Simulation summary

cubic BN, Mg on the B site complexed with Mg on the B site, charge -1, spin 1/2, about C2v symmetry, nucleus: B with 4 N at 1.46 to 1.60 Å, 1.46 Å from the atom with the most spin, mean of 2 alike by HSE (remark: the sign means little, as η is near 1) → C_Q(¹¹B) -0.48 MHz, quadrupole asymmetry parameter 0.95